Calculated properties

[DFT-HSE06] polar orthorhombic ZrO2, silicon in an interstitial position: distance from the Si atom to its nearest neighbour, Zr (charge -4) = 2.44 Å